We ran r2SCANh on HgZnCd2S4 in Amm2 (remark: doubtful: it includes the strain energy of another functional's geometry) and found that its HgZn3S4–HgCd3S4 mixing energy (Amm2 endmembers as reference) is 13.88 meV atom⁻¹.